Compound, System, Theory, Remark, Result
a-HfO₂ with 6.7 OH/nm², "reaction O-AlMe2* + H2O → O-AlMe(OH)* + CH4 (co-reactant's ligand exchange; following O-H* + AlMe3 → O-AlMe2* + CH4; the grafted Al is bonded to one O and one OH of the surface), in-plane supercell area 1.19 nm²", transition-state theory on HSE06-D3(BJ)//r2SCAN+rVV10, r2SCAN+rVV10 missed its lab check on barriers; a higher saddle may lie on the way; one patch of a glass that a learned potential made; the barrier may be largely the molecule's release from another site, "lg(k/s⁻¹), adsorbed state → TS, at 300 °C 5.0; lg(k/s⁻¹), adsorbed state → TS, at 400 °C 6.2"
hydrogen-passivated germanium (110) surface outside the reaction site, "reaction CH3* + H* → CH4(g) (recombinative desorption) at two top atoms that face each other across a trough (Ge-CH3 and Ge-H), in-plane supercell area 1.36 nm²", transition-state theory on RPBE//r2SCAN+rVV10, "r2SCAN+rVV10 missed its lab check on barriers; a state with two lone dangling bonds may have a lower, spin-polarized form", "log k (base 10, s⁻¹) relative to the beginning of the reaction pathway, T = 300 °C -4.3; log k (base 10, s⁻¹) relative to the beginning of the reaction pathway, T = 400 °C -1.7; log k (base 10, s⁻¹) relative to the beginning of the reaction pathway, T = 500 °C 0.2"
α-Al₂O₃(0001) bearing 15.3 bridging OH per nm² (hydroxylated), "reaction O-H* + LaCp3 → O-La(C5H5)2* + CpH (first ligand exchange), A_cell = 1.37 nm²", transition-state theory on r2SCAN+rVV10, this method missed its lab check on barriers, log10(k_f/s⁻¹) at 100 °C starting from the adsorbed pre-reaction complex -4.1; log10(k_f/s⁻¹) at 200 °C starting from the adsorbed pre-reaction complex -0.4; log10(k_f/s⁻¹) at 300 °C starting from the adsorbed pre-reaction complex 1.9; log10(k_f/s⁻¹) at 400 °C starting from the adsorbed pre-reaction complex 3.6
"InP(110) surface, no adsorbates or surface termination groups", "reaction TiCl4 → TiCl3* + Cl* (dissociative adsorption), in-plane supercell area 1.47 nm²", transition-state theory on r2SCAN+rVV10, this method missed its lab check on barriers, "lg(k/s⁻¹), adsorbed state → TS, at 100 °C 10.2; lg(k/s⁻¹), adsorbed state → TS, at 200 °C 10.8; lg(k/s⁻¹), adsorbed state → TS, at 300 °C 11.1; lg(k/s⁻¹), adsorbed state → TS, at 400 °C 11.4"
otherwise clean (001) surface of InAs in the β2(2×4) structure, "reaction C2H5* + H* → C2H6(g) (recombinative desorption) at a threefold atom at the trench's edge and the dimer atom that it bears (In-C2H5 and As-H), in-plane supercell area 2.96 nm²", transition-state theory on rev-vdW-DF2//r2SCAN+rVV10, r2SCAN+rVV10 missed its lab check on barriers; a higher saddle may lie on the way, log10(k/s⁻¹) at 400 °C 2.2; log10(k/s⁻¹) at 550 °C 4.2; log10(k/s⁻¹) at 700 °C 5.5
otherwise clean InN(10-10) surface, "reaction CH3* → CH2* + H* (decomposition of an adsorbed fragment; the group's H moves to a surface N atom that is three or more bonds from its site, and its C atom bonds to a surface In atom that is two bonds from its site) at two bonded surface atoms (In-CH3 and N-H), in-plane supercell area 1.61 nm²", transition-state theory on r2SCAN+rVV10, this method missed its lab check on barriers; its electronic state is in doubt; the path was followed in a higher electronic state, log10(k/s⁻¹) at 400 °C 3.8; log10(k/s⁻¹) at 550 °C 5.4; log10(k/s⁻¹) at 700 °C 6.5
(101) face of α-cristobalite (SiO₂) bearing 4.9 single silanols (≡Si–OH) per square nanometre, "reaction O-Ti(OtBu)3* + H2O → O-Ti(OH)(OtBu)2* + tBuOH (co-reactant's ligand exchange; following O-H* + Ti(OtBu)4 → O-Ti(OtBu)3* + tBuOH; the grafted Ti is bonded to one O of the surface), A_cell = 1.63 nm²", transition-state theory on HSE06-D3(BJ)//r2SCAN+rVV10 with a ωB97M-V cluster correction, r2SCAN+rVV10 missed its lab check on barriers; a higher saddle may lie on the way; the products lie above the transition state, log10(k_f/s⁻¹) at 300 °C starting from the adsorbed pre-reaction complex 6.3; log10(k_f/s⁻¹) at 400 °C starting from the adsorbed pre-reaction complex 7.1
clean Si(001)-2×1, "reaction GeH3CH3(g) → GeH2CH3* + H* (dissociative adsorption) at neighbouring atoms of two dimers in one row (bare Si and bare Si), 2.36 nm² cell", transition-state theory on HSE06-D3(BJ)//r2SCAN+rVV10, r2SCAN+rVV10 missed its lab check on barriers, "lg(k/s⁻¹), adsorbed state → TS, at 400 °C 8.4; lg(k/s⁻¹), adsorbed state → TS, at 600 °C 9.3"
hydroxylated bixbyite In₂O₃(111) (3.4 bridging OH nm⁻²), "reaction OH* + H2S → SH* + H2O (surface group's replacement), in-plane supercell area 1.78 nm²", transition-state theory on rev-vdW-DF2//r2SCAN+rVV10, not checked against measurements; a barrierless path may exist; the product isn't quite the equation's; the saddle may be that of another motion, "log₁₀ of the first-order rate constant for crossing the barrier from an intermediate, in s⁻¹, at 100 °C 10.0; log₁₀ of the first-order rate constant for crossing the barrier from an intermediate, in s⁻¹, at 200 °C 10.4; log₁₀ of the first-order rate constant for crossing the barrier from an intermediate, in s⁻¹, at 300 °C 10.7; log₁₀ of the first-order rate constant for crossing the barrier from an intermediate, in s⁻¹, at 400 °C 11.0"
hydroxyl-terminated hexagonal La₂O₃(0001) with a surface OH density of 10.0 nm⁻², "reaction O-ZrCl3* + H2O → O-ZrCl2(OH)* + HCl (co-reactant's ligand exchange; following O-H* + ZrCl4 → O-ZrCl3* + HCl; the grafted Zr is bonded to one O and two OH of the surface), in-plane supercell area 1.20 nm²", transition-state theory on ωB97M-V//r2SCAN+rVV10, r2SCAN+rVV10 missed its lab check on barriers; the barrier may be largely the molecule's release from another site; the products lie above the transition state, "lg(k/s⁻¹), adsorbed state → TS, at 400 °C 7.1"
otherwise clean AlN(10-10) surface, "reaction Ga(CH3)2* + H* → GaCH3* + CH4(g) (elimination from an adsorbed fragment; the group's CH3 leaves with the other site's H) at two bonded surface atoms (Al-H and N-Ga(CH3)2), in-plane supercell area 1.23 nm²", transition-state theory on rev-vdW-DF2//r2SCAN+rVV10, not checked against measurements; the forward barrier counts from a state in which a bond has already changed; the surface rearranged as it relaxed, "log₁₀ of the first-order rate constant for crossing the barrier from an intermediate, in s⁻¹, at 1100 °C 8.4; log₁₀ of the first-order rate constant for crossing the barrier from an intermediate, in s⁻¹, at 1350 °C 9.2; log₁₀ of the first-order rate constant for crossing the barrier from an intermediate, in s⁻¹, at 1600 °C 9.9"
"NH₂/NH-terminated β-Si₃N₄(0001) (6.0 NH₂/nm², 6.0 NH/nm²)", "etch step (*N)2(*NH)Si(OH) + HCl(g) → (*N)2(*NH)SiCl + H2O(g) (HCl replacing OH), A_cell = 1.50 nm²", transition-state theory on rev-vdW-DF2//r2SCAN+rVV10, r2SCAN+rVV10 missed its lab check on barriers; a higher saddle may lie on the way; a proton is already shared or passed in the adsorbed state, log₁₀[k(25 °C)/s⁻¹] for reaction from the adsorbed complex -24.6; log₁₀[k(250 °C)/s⁻¹] for reaction from the adsorbed complex -8.3; log₁₀[k(600 °C)/s⁻¹] for reaction from the adsorbed complex 0.4
Ta(110) + 3.3 Br nm⁻² (terrace), "etch step *TaBr + *Br → TaBr2(g) (the Ta is an adatom, and takes Br from the terrace), 1.23 nm² slab cell", transition-state theory on r2SCAN+rVV10, not checked against measurements; the products lie above the transition state; the saddle may be that of another motion, log10(k/s⁻¹) for barrier crossing at 25 °C 3.0; log10(k/s⁻¹) for barrier crossing at 250 °C 7.2; log10(k/s⁻¹) for barrier crossing at 600 °C 9.5
"GaAs(110) surface, no adsorbates or surface termination groups", "reaction SiH3(NiPr2) → SiH3* + NiPr2* (dissociative adsorption), in-plane supercell area 1.35 nm²", transition-state theory on rev-vdW-DF2//r2SCAN+rVV10, r2SCAN+rVV10 missed its lab check on barriers; a higher saddle may lie on the way, "lg(k/s⁻¹), adsorbed state → TS, at 100 °C -6.6; lg(k/s⁻¹), adsorbed state → TS, at 200 °C -2.5; lg(k/s⁻¹), adsorbed state → TS, at 300 °C 0.1; lg(k/s⁻¹), adsorbed state → TS, at 400 °C 2.0"
clean (110) surface of AlAs, "reaction GaCl3(g) → GaCl2* + Cl* (dissociative adsorption; GaCl2 goes to the As atom and Cl to the Al atom) at two bonded surface atoms (bare Al and bare As), A_cell = 1.36 nm²", transition-state theory on r2SCAN+rVV10, this method missed its lab check on barriers; the saddle may be that of another motion, log10(k_f/s⁻¹) at 400 °C starting from the adsorbed pre-reaction complex 7.5; log10(k_f/s⁻¹) at 550 °C starting from the adsorbed pre-reaction complex 8.5; log10(k_f/s⁻¹) at 700 °C starting from the adsorbed pre-reaction complex 9.2
otherwise clean 2×2 adatom reconstruction of Ge(111), "reaction Br* + H* → HBr(g) (recombinative desorption) at an adatom and the nearest rest atom (Ge-Br and Sn-H), in-plane supercell area 1.66 nm²", transition-state theory on r2SCAN+rVV10, this method missed its lab check on barriers; the products lie above the transition state, log10(k/s⁻¹) at 300 °C 4.7; log10(k/s⁻¹) at 400 °C 5.9; log10(k/s⁻¹) at 500 °C 6.9
6-fold site of α-AlF₃(01-12), "ligand transfer F* + NbCl5 → Cl* + NbFCl4, which hands Cl to a top Al atom (originally bonded to 6 F), 1.92 nm² slab cell", transition-state theory on r2SCAN+rVV10, this method missed its lab check on barriers; a higher saddle may lie on the way; a lower path may exist; the products lie above the transition state, "log10 of the rate coefficient in s⁻¹ for crossing the activation barrier from the adsorbed state, 150 °C -2.2; log10 of the rate coefficient in s⁻¹ for crossing the activation barrier from the adsorbed state, 250 °C 0.7; log10 of the rate coefficient in s⁻¹ for crossing the activation barrier from the adsorbed state, 350 °C 2.6"
hydroxylated bixbyite Y₂O₃(111) (3.1 bridging OH nm⁻²), "reaction O-H* + TiCl4 → O-TiCl3* + HCl (first ligand exchange), in-plane supercell area 1.94 nm²", transition-state theory on r2SCAN+rVV10, this method missed its lab check on barriers; a lower path may exist; the products lie above the transition state, "lg(k/s⁻¹), adsorbed state → TS, at 100 °C 3.2; lg(k/s⁻¹), adsorbed state → TS, at 200 °C 5.2; lg(k/s⁻¹), adsorbed state → TS, at 300 °C 6.5; lg(k/s⁻¹), adsorbed state → TS, at 400 °C 7.4"
hydroxylated wz-ZnO(0001) with 5.6 bridging OH per nm², "reaction O-H* + Ti(OiPr)4 → O-Ti(OiPr)3* + iPrOH (first ligand exchange), in-plane supercell area 1.08 nm²", transition-state theory on r2SCAN+rVV10, this method missed its lab check on barriers; crowded by its periodic images; the polar slab has an unscreened field; the products lie above the transition state, "lg(k/s⁻¹), adsorbed state → TS, at 100 °C 2.5; lg(k/s⁻¹), adsorbed state → TS, at 200 °C 4.6; lg(k/s⁻¹), adsorbed state → TS, at 300 °C 6.0; lg(k/s⁻¹), adsorbed state → TS, at 400 °C 7.0"
(110) surface of CuCl, "ligand transfer Cl* + Ga(CH3)3 → CH3* + GaCl(CH3)2, which hands CH3 to a top Cu atom (originally bonded to 3 Cl), 1.60 nm² slab cell", transition-state theory on rev-vdW-DF2//r2SCAN+rVV10, "r2SCAN+rVV10 missed its lab check on barriers; a higher saddle may lie on the way; a lower path may exist; other bonds change too; the products lie above the transition state; the whole slab distorted, so it may not be the real surface", "log10 of the rate coefficient in s⁻¹ for crossing the activation barrier from the adsorbed state, 150 °C 2.7; log10 of the rate coefficient in s⁻¹ for crossing the activation barrier from the adsorbed state, 250 °C 4.4; log10 of the rate coefficient in s⁻¹ for crossing the activation barrier from the adsorbed state, 350 °C 5.6"
otherwise clean Si(001)-(2×1), "reaction CH3* + H* → CH4(g) (recombinative desorption) at facing atoms of two dimer rows (Si-CH3 and Ge-H), A_cell = 2.36 nm²", transition-state theory on rev-vdW-DF2//r2SCAN+rVV10, r2SCAN+rVV10 missed its lab check on barriers; a bare dimer is flat rather than buckled in some state; a spin crossing wasn't calculated, log10 of the barrier-crossing rate constant (k in s⁻¹) at 400 °C -3.7; log10 of the barrier-crossing rate constant (k in s⁻¹) at 600 °C 0.3; log10 of the barrier-crossing rate constant (k in s⁻¹) at 800 °C 2.7; log10 of the barrier-crossing rate constant (k in s⁻¹) at 1000 °C 4.4
GaN(10-10) with each surface Ga terminated by one F and each surface N by one H, "etch step *Ga + *NH + HF(g) + NH3(g) → *Ga-F + *NH-H + NH3(g) (HF splitting its H-F bond over Ga and NH, with NH3 as the proton's relay), A_cell = 0.99 nm²", transition-state theory on r2SCAN+rVV10, not checked against measurements; a barrierless path may exist; a higher saddle may lie on the way; the products lie above the transition state; the saddle covers only a later part of the step, decadic logarithm of the rate coefficient in s⁻¹ for passage over the barrier from the path's initial configuration at 25 °C -10.5; decadic logarithm of the rate coefficient in s⁻¹ for passage over the barrier from the path's initial configuration at 250 °C -0.6; decadic logarithm of the rate coefficient in s⁻¹ for passage over the barrier from the path's initial configuration at 600 °C 4.6
"3C-SiC(001)-2×1, otherwise covered with H", "reaction SiH3* → SiH2* + H* (decomposition of an adsorbed fragment; the group's H moves to a surface Si atom that is bonded to its site) at the two atoms of one dimer (Si-SiH3 and bare Si), in-plane supercell area 1.52 nm²", transition-state theory on rev-vdW-DF2//r2SCAN+rVV10, r2SCAN+rVV10 missed its lab check on barriers, log10(k/s⁻¹) at 1100 °C 9.4; log10(k/s⁻¹) at 1350 °C 9.9; log10(k/s⁻¹) at 1600 °C 10.4
bare GaSb(110) surface, "reaction Te(C2H5)2(g) → TeC2H5* + C2H5* (dissociative adsorption; TeC2H5 goes to the Sb atom and C2H5 to the Ga atom) at two bonded surface atoms (bare Ga and bare Sb), in-plane supercell area 1.58 nm²", transition-state theory on HSE06-D3(BJ)//r2SCAN+rVV10, r2SCAN+rVV10 missed its lab check on barriers, "lg(k/s⁻¹), adsorbed state → TS, at 400 °C -0.2; lg(k/s⁻¹), adsorbed state → TS, at 550 °C 2.3; lg(k/s⁻¹), adsorbed state → TS, at 700 °C 4.0"
"amorphous Si₂N₂O surface with 1.7 NH₂/nm², 3.4 OH/nm² and 3.4 NH/nm²", "etch step (*NH)2(*O)Si(OH) + HF(g) + HF(g) → (*NH)2SiF(OH) + *OH + HF(g) (HF breaking the Si-O back bond, with a second HF as the proton's relay), fourfold-coordinated Si, initially 1.62/1.66 Å from its O neighbors and 1.70/1.73 Å from its N neighbors, 1.66 Å bond dissociates, 1.18 nm² simulation cell", transition-state theory on rev-vdW-DF2//r2SCAN+rVV10, "r2SCAN+rVV10 missed its lab check on barriers; a higher saddle may lie on the way; a lower path may exist; its edge-sharing tetrahedra may be unusually reactive; one patch of a glass that a learned potential made; one site of one small amorphous model; the surface is metastable, as it has a lower form", log₁₀[k(25 °C)/s⁻¹] for reaction from the adsorbed complex -32.3; log₁₀[k(250 °C)/s⁻¹] for reaction from the adsorbed complex -13.0; log₁₀[k(600 °C)/s⁻¹] for reaction from the adsorbed complex -2.8
(111) surface of BaF₂, "ligand transfer F* + AlCl(CH3)2 → CH3* + AlFCl(CH3), which hands CH3 to a top Ba atom (originally bonded to 7 F), 1.48 nm² slab cell", transition-state theory on RPBE//r2SCAN+rVV10, r2SCAN+rVV10 missed its lab check on barriers; a higher saddle may lie on the way; a lower path may exist, "log10 of the rate coefficient in s⁻¹ for crossing the activation barrier from the adsorbed state, 150 °C -18.1; log10 of the rate coefficient in s⁻¹ for crossing the activation barrier from the adsorbed state, 250 °C -12.1; log10 of the rate coefficient in s⁻¹ for crossing the activation barrier from the adsorbed state, 350 °C -8.0"
otherwise H-covered diamond(111), "reaction CH3* + H* → CH4(g) (recombinative desorption) at two neighbouring top atoms (C-CH3 and C-H), A_cell = 0.88 nm²", transition-state theory on RPBE//r2SCAN+rVV10, r2SCAN+rVV10 missed its lab check on barriers; a spin crossing wasn't calculated, log10 of the barrier-crossing rate constant (k in s⁻¹) at 700 °C -0.3; log10 of the barrier-crossing rate constant (k in s⁻¹) at 900 °C 2.5; log10 of the barrier-crossing rate constant (k in s⁻¹) at 1100 °C 4.5
OH-terminated anatase TiO₂(001) with 4.7 terminal OH groups per nm², "reaction O-Ti(OiPr)3* → O-TiH(OiPr)2* + Me2C=O (β-hydride elimination; following O-H* + Ti(OiPr)4 → O-Ti(OiPr)3* + iPrOH; the grafted Ti is bonded to one O and one OH of the surface), in-plane supercell area 1.28 nm²", transition-state theory on r2SCAN+rVV10, not checked against measurements; the products lie above the transition state; the saddle may be that of another motion, log10(k/s⁻¹) at 100 °C -14.6; log10(k/s⁻¹) at 200 °C -8.7; log10(k/s⁻¹) at 300 °C -4.9; log10(k/s⁻¹) at 400 °C -2.2
clean Ir(111), "reaction WF6 → WF5* + F* (dissociative adsorption), in-plane supercell area 1.02 nm²", transition-state theory on rev-vdW-DF2//r2SCAN+rVV10, r2SCAN+rVV10 missed its lab check on barriers; the saddle may be that of another motion, "lg(k/s⁻¹), adsorbed state → TS, at 300 °C 4.5; lg(k/s⁻¹), adsorbed state → TS, at 400 °C 5.5"
a-InGaZnO₄ (6.9 OH/nm²), "reaction O-H* + SiHCl3 → O-SiHCl2* + HCl (first ligand exchange), A_cell = 1.16 nm²", transition-state theory on r2SCAN+rVV10, this method missed its lab check on barriers; a higher saddle may lie on the way; one patch of a glass that a learned potential made; other bonds change too, log10(k_f/s⁻¹) at 100 °C starting from the adsorbed pre-reaction complex -0.4; log10(k_f/s⁻¹) at 200 °C starting from the adsorbed pre-reaction complex 2.5; log10(k_f/s⁻¹) at 300 °C starting from the adsorbed pre-reaction complex 4.5; log10(k_f/s⁻¹) at 400 °C starting from the adsorbed pre-reaction complex 5.8
"hydroxylated monoclinic ZrO2(-111), with 4.5 bridging OH per nm²", "reaction O-H* + (O)2Zr(NEtMe)2* → (O)3Zr(NEtMe)* + HNEtMe (later ligand exchange; following O-H* + Zr(NEtMe)4 → O-Zr(NEtMe)3* + HNEtMe and then O-H* + O-Zr(NEtMe)3* → (O)2Zr(NEtMe)2* + HNEtMe; the grafted Zr is bonded to four O of the surface), 1.33 nm² cell", transition-state theory on HSE06-D3(BJ)//r2SCAN+rVV10, r2SCAN+rVV10 missed its lab check on barriers; may be largely strain; the products lie above the transition state, "log k (k in s⁻¹) for crossing the barrier from an intermediate, 100 °C 4.7; log k (k in s⁻¹) for crossing the barrier from an intermediate, 200 °C 6.4; log k (k in s⁻¹) for crossing the barrier from an intermediate, 300 °C 7.4; log k (k in s⁻¹) for crossing the barrier from an intermediate, 400 °C 8.2"
clean Co(0001), "reaction WCl5 → WCl4* + Cl* (dissociative adsorption), in-plane supercell area 0.84 nm²", transition-state theory on rev-vdW-DF2//r2SCAN+rVV10, r2SCAN+rVV10 missed its lab check on barriers; its electronic state is in doubt, "lg(k/s⁻¹), adsorbed state → TS, at 100 °C 10.3; lg(k/s⁻¹), adsorbed state → TS, at 200 °C 10.8; lg(k/s⁻¹), adsorbed state → TS, at 300 °C 11.1; lg(k/s⁻¹), adsorbed state → TS, at 400 °C 11.3"